Calculated properties

We ran PBEsol on HSE06 geometries on the Fe–In complex (Fe_i–In_Si) in Si (charge +1, spin 2, about Cs symmetry, nucleus: Si with 3 Si at 2.34 to 2.38 Å, 1 Fe at 2.41 Å and 1 In at 2.65 Å, 2.41 Å from the atom with the most spin, mean of 2 alike) (remark: another electronic state than HSE06's; not a gapped ground state in this method) and found that its integrated spin magnetization in the atom's Voronoi volume is 0.147 electrons.
When a S-for-O substitution (S_O) in baddeleyite-type HfO2 (charge +3, spin 1/2, on the O site with 3 Hf at a mean 2.08 Å, about C1 symmetry, nucleus: S with 2 O at 1.70 to 1.98 Å and 3 Hf at 2.49 to 2.84 Å, part of the defect and with the most spin) is calculated with HSE06 hybrid DFT (remark: this charge is never the stable one), the integrated spin magnetization in the atom's Voronoi volume is 0.498 electrons, the l = 0 projected spin population in the atom's PAW sphere is 0.048 electrons, the integrated p spin density inside the atomic PAW sphere is 0.297 electrons and the atomic d spin population ρ_d (PAW sphere) is 0.016 electrons.
We ran r2SCAN on HSE06 geometries on the vacancy–As complex (Va_Si–As_Si) in alpha-quartz SiO2 (charge 0, spin 1/2, about C1 symmetry, nucleus: Si with 4 O at 1.61 to 1.62 Å, 3.12 Å from the atom with the most spin) and found that its integrated spin magnetization in the atom's Voronoi volume is 0.000 electrons.
We ran DD-PBE0 on HSE06 geometries on the vacancy–P complex (Va_C–P_Si) in 4H-SiC (4H polytype, charge 0, spin 1/2, on the quasi-cubic site of C and the quasi-cubic site of Si, about Cs symmetry, nucleus: Si with 4 C at 1.88 to 1.89 Å, 3.06 Å from the atom with the most spin, mean of 2 alike) and found that its integrated spin magnetization in the atom's Voronoi volume is 0.018 electrons.
When Ti on Si's site next to a vacancy of N in beta-Si3N4 (space group P63/m) (charge 0, spin 1/2, on the N site with 3 Si at a mean 1.73 Å, about Cs symmetry, nucleus: Ti with 4 N at 1.91 to 2.75 Å, part of the defect and with the most spin) is calculated with DD-PBE0 on HSE06 geometries, the integrated spin magnetization in the atom's Voronoi volume is 0.628 electrons.